DFT results

| crystal | space group | case | theory | remark | result | experiment |
|---|---|---|---|---|---|---|
| Sc₂GaAlO₆ | P6̄m2, no. 187 | - | SCAN | - | hole mass (harmonic mean over directions) 1.181 m_e | - |
| Ba₂ZrSnO₆ | P4/mmm, no. 123 | uniaxial strain ∥ [001]: -1% | PBE | - | hole mass (harmonic mean over directions) 1.188 m_e | - |
| Ge₃N₄ (germanium(IV) nitride) | P31c, no. 159 | - | LDA | doubtful | hole mass (harmonic mean over directions) 1.348 m_e | - |
| Pb₂TiSnO₆ | Pmm2, no. 25 | +5.4% [010]/[001] shear strain | PBEsol | doubtful | hole mass (harmonic mean over directions) 0.671 m_e | - |
| Ge3Sn3N8 | P-6 | - | PBE | doubtful | hole mass (harmonic mean over directions) 2.321 m_e | - |
| ordered Hf₀.₅Ti₀.₅O₂ | I4₁md, no. 109 | pressure: 15 GPa | PBE | - | hole mass (harmonic mean over directions) 1.976 m_e | - |
| MgZn4O5 | R3m | - | LDA | - | hole mass (harmonic mean over directions) 0.488 m_e | - |
| ordered Al₀.₅Ga₀.₅P | P3m1, no. 156 | +2% (0001) biaxial strain, out-of-plane dimension fixed | PBE | - | hole mass (harmonic mean over directions) 0.368 m_e; energy relative to the unstrained cell 9.064 meV/atom; mean in-plane stress, positive in tension 3.634 GPa | - |
| TaVSe₅ | Pm, no. 6 | +2% (001) biaxial strain, out-of-plane dimension fixed | LDA | doubtful: the gap is so narrow that the bands may be inverted | hole mass (harmonic mean over directions) 1.547 m_e | - |
| orthorhombic zinc silicon nitride | - | uniaxial ε_[010] = -3%, ε⊥ = 0 | PBEsol | - | hole mass (harmonic mean over directions) 1.039 m_e; energy relative to the unstrained cell 11.05 meV/atom; uniaxial stress, positive in tension -11.50 GPa | - |
| MgPb₂O₃ | P4mm, no. 99 | - | LDA | - | hole mass (harmonic mean over directions) 1.270 m_e | - |
| WMoSe4 | Pmmn | +1% biaxial strain in the (010) plane | GFN1-xTB (tight binding) | - | hole mass (harmonic mean over directions) 1.038 m_e; energy relative to the unstrained cell 2.134 meV/atom; mean in-plane stress, positive in tension 1.737 GPa | - |
| MgSnO₂ | P2₁/m, no. 11 | uniaxial strain ∥ [010]: -1% | LAK | - | hole mass (harmonic mean over directions) 1.465 m_e | - |
| PbSnHfTiO6 | F-43m | - | vdW-DF2 | - | hole mass (harmonic mean over directions) 0.443 m_e | - |
| NaCrS₂ (sodium chromium disulfide) | C2/m, no. 12 | - | r2SCAN | - | hole mass (harmonic mean over directions) 0.733 m_e; largest spin moment on one atom 2.963 μB | NaCrS2 (R-3m): ordered moment = 2.48 μB (for Cr, powder neutron diffraction) |
| Cd2I3Cl | R-3m | - | PBE+D3(BJ) | doubtful | hole mass (harmonic mean over directions) 0.745 m_e | - |
| Li₉P₂N | R3̄m, no. 166 | +3% (101̄0) biaxial strain | optB86b-vdW | - | hole mass (harmonic mean over directions) 0.944 m_e | - |
| TaNbO5 | Pmc21 | -2.25% biaxial strain in the (001) plane, other dimensions held | r2SCAN | doubtful: a control may not isolate what it is meant to, or may not be quite as described | hole mass (harmonic mean over directions) 4.289 m_e; energy relative to the unstrained cell 5.989 meV/atom; mean in-plane stress, positive in tension -2.227 GPa | - |
| Sc3InAlN5 | I4mm | +2% biaxial strain in the (110) plane | PBEsol | doubtful: the gap is so narrow that the bands may be inverted | hole mass (harmonic mean over directions) 0.339 m_e | - |
| Na4HgP2 | R-3m | - | PBEsol | - | hole mass (harmonic mean over directions) 0.729 m_e | - |
| perovskite potassium trifluorozincate | - | uniaxial strain ∥ [001]: -2% | rSCAN | doubtful | hole mass (harmonic mean over directions) 1.114 m_e | - |
| CaTiO₂Cl₂ | Pmm2, no. 25 | - | LDA | doubtful | hole mass (harmonic mean over directions) 1.739 m_e | - |
| GeTiO₃ | R3̄, no. 148 | -1% (0001) biaxial strain | PBEsol | - | hole mass (harmonic mean over directions) 0.577 m_e | - |
| TiS₂ (titanium(IV) sulfide) | I4̄2d, no. 122 | - | PBEsol | doubtful | hole mass (harmonic mean over directions) 3.228 m_e | - |